Calculated properties

With HSE, we obtain for the vacancy–Ga complex (V_In–Ga_Zn) in InGaZnO4 (space group P2/m) (Ga and Zn ordered in rows, charge -1, spin 1/2, on the In site with 6 O at a mean 2.19 Å, about Cs symmetry, nucleus: Ga with 5 O at 1.85 to 2.17 Å, 4.63 Å from the atom with the most spin, mean of 2 alike) a quadrupole coupling eQVzz/h of ⁶⁹Ga of -15.4 MHz, a field-gradient asymmetry η of 0.85 and a net spin on the atom (in its Voronoi cell) of 0.000 electrons.
Calculations on the H–N complex (H_i–N_O) in β-Ga2O3 (charge +1, spin 1/2, on the O site with 3 Ga at a mean 1.87 Å, about C1 symmetry, nucleus: Ga with 5 O at 1.95 to 2.11 Å and 1 N at 1.96 Å, 1.96 Å from the atom with the most spin) with r2SCAN on HSE06 geometries (remark: this charge is never the stable one; the sign means little, as η is near 1) yield a quadrupole coupling eQVzz/h of ⁶⁹Ga of -21.5 MHz.
Calculations on Al on Ga's site next to a vacancy of Ga in wurtzite GaN (space group P63mc) (charge -1, spin 1, about C1 symmetry, nucleus: Ga with 4 N at 1.92 to 1.95 Å, 1.93 Å from the atom with the most spin) with DD-PBE0 on HSE06 geometries yield a quadrupole coupling eQVzz/h of ⁶⁹Ga of -13.5 MHz and a net spin on the atom (in its Voronoi cell) of -0.003 electrons.